First-principles data

1. Cs2 Cu3 F12 Zn1 (R-3m, rhombohedral): DFT-r2SCAN absolute value of eQV_zz/h at the copper nucleus 49.8 MHz, max. NQR freq. (Cu) 25.0 MHz, principal component of the electric field gradient at the zinc site 0.47 ×10²¹ V/m², Zn quadrupolar asymmetry parameter ηQ 0.46, absolute value of eQV_zz/h at the zinc nucleus 1.39 MHz, max. NQR freq. (Zn) 0.402 MHz
2. Cl4 Li1 Na2 Rb1 (Cmcm, orthorhombic): r2SCAN+rVV10 absolute value of eQV_zz/h at the sodium nucleus 0.636 MHz, max. NQR freq. (Na) 0.318 MHz, principal component of the electric field gradient at the lithium site 0.026 ×10²¹ V/m², Li quadrupolar asymmetry parameter ηQ 0.98, absolute value of eQV_zz/h at the lithium nucleus 0.025 MHz, max. NQR freq. (Li) 0.014 MHz
3. Nb2PdPt6 (C2/m): DFT-r2SCAN absolute value of eQV_zz/h at the palladium nucleus 120 MHz, max. NQR freq. (Pd) 35.2 MHz
4. Cu2 I4 Mn1 (P-42m, tetragonal): r2SCAN+U+rVV10 absolute value of eQV_zz/h at the manganese nucleus 0.249 MHz, max. NQR freq. (Mn) 0.075 MHz, principal component of the electric field gradient at the iodine site -22.6 ×10²¹ V/m², I quadrupolar asymmetry parameter ηQ 0.10, absolute value of eQV_zz/h at the iodine nucleus 376 MHz, max. NQR freq. (I) 113 MHz